Crystal; Space group; Functional; Energy width ΔE of the hyperbolic window [eV]; Mean imaginary part of the interband dielectric function from 800 to 2500 nm
monoclinic Sc3IrGa3; C2/m; r²SCAN; 0.00; 35
rhombohedral CoNiCu2; R3m; r²SCAN; 0.00; 35